Simulation summary

- gallium(III) antimonide, Fe-on-Ga substitution (FeGa): r2SCAN+rVV10 minimum Fe–Sb interatomic distance in charge state -1 2.58 Å, displacement of Fe from the lattice site in charge state -1 0.09 Å